Calculated properties

With MACE-MPA-0 (machine-learned potential), we obtain for MnPt$_4$Mo$_5$ (P4/mmm) an isotropic shear modulus μ (Hill approximation) of 111.0 GPa, a Young's modulus (Voigt–Reuss–Hill average) of 291.8 GPa, a second-order elastic constant C$_{11}$ of 425.8 GPa, a second-order elastic constant C$_{12}$ of 172.1 GPa, a second-order elastic constant C$_{13}$ of 186.6 GPa and a second-order elastic constant C$_{33}$ of 405.8 GPa.
Calculations on PdPtFe$_2$ (Pmmm) with EAM (force field) yield an isotropic shear modulus μ (Hill approximation) of 57.69 GPa, a Young's modulus (Voigt–Reuss–Hill average) of 156.9 GPa, a Poisson's ratio (Voigt–Reuss–Hill average) of 0.360, a polycrystalline longitudinal elastic wave velocity v$_l$ of 4.475 km/s, a speed of sound (shear waves, polycrystal) of 2.091 km/s and a Debye temperature from elastic wave velocities of 298.1 K.
With rVV10, we obtain for face-centered cubic Ar an isotropic shear modulus μ (Hill approximation) of 2.34 GPa, a Young's modulus (Voigt–Reuss–Hill average) of 6.01 GPa, a second-order elastic constant C$_{11}$ of 6.34 GPa, a second-order elastic constant C$_{12}$ of 3.79 GPa and a second-order elastic constant C$_{44}$ of 3.51 GPa. Measurements on it find a shear modulus of 1 GPa (solid, 76.8 K, Hill average of single-crystal elastic constants), a Young's modulus of 2.6 GPa (solid, 76.8 K, Hill average of single-crystal elastic constants), a C11 of 4.39 GPa (solid, single crystal, 0 K, ultrasonic pulse echo), a C12 of 1.83 GPa (solid, single crystal, extrapolated to 0 K) and a C44 of 1.12 GPa (solid, single crystal, 82.3 K, Brillouin scattering).
Calculations on Pt5Cu (P-62m) with MACE-MPA-0 (machine-learned potential) yield an isotropic shear modulus μ (Hill approximation) of 47.36 GPa, a Young's modulus (Voigt–Reuss–Hill average) of 132.1 GPa, a second-order elastic constant C$_{11}$ of 304.9 GPa, a second-order elastic constant C$_{12}$ of 191.7 GPa, a second-order elastic constant C$_{13}$ of 146.6 GPa and a second-order elastic constant C$_{33}$ of 305.7 GPa.
Calculations on ZnNi$_2$Co (P4/mmm) with PET-OMat-S (machine-learned potential) yield an isotropic shear modulus μ (Hill approximation) of 55.59 GPa, a Young's modulus (Voigt–Reuss–Hill average) of 150.1 GPa, a second-order elastic constant C$_{11}$ of 193.7 GPa, a second-order elastic constant C$_{12}$ of 152.1 GPa, a second-order elastic constant C$_{13}$ of 148.4 GPa and a second-order elastic constant C$_{33}$ of 213.5 GPa.
Calculations on Bi$_2$Ti$_3$Sb (Cmcm) with MACE-MPA-0 (machine-learned potential) yield an isotropic shear modulus μ (Hill approximation) of 50.86 GPa, a Young's modulus (Voigt–Reuss–Hill average) of 125.8 GPa, a Poisson's ratio (Voigt–Reuss–Hill average) of 0.236, a polycrystalline longitudinal elastic wave velocity v$_l$ of 4.102 km/s, a speed of sound (shear waves, polycrystal) of 2.410 km/s and a Debye temperature from elastic wave velocities of 285.6 K.
Calculations on Sn3P2Se6 (P-3) with PET-MAD-S 1.6 (machine-learned potential) yield an isotropic shear modulus μ (Hill approximation) of 13.40 GPa, a Young's modulus (Voigt–Reuss–Hill average) of 35.59 GPa, a second-order elastic constant C$_{11}$ of 54.10 GPa, a second-order elastic constant C$_{12}$ of 34.42 GPa, a second-order elastic constant C$_{13}$ of 20.39 GPa and a second-order elastic constant C$_{33}$ of 53.59 GPa.
With PET-OMat-S (machine-learned potential), we obtain for Y$_4$GeAsSe$_2$ (P2/m) an isotropic shear modulus μ (Hill approximation) of 43.39 GPa, a Young's modulus (Voigt–Reuss–Hill average) of 107.8 GPa, a Poisson's ratio (Voigt–Reuss–Hill average) of 0.242, a polycrystalline longitudinal elastic wave velocity v$_l$ of 4.800 km/s, a speed of sound (shear waves, polycrystal) of 2.800 km/s and a Debye temperature from elastic wave velocities of 317.1 K.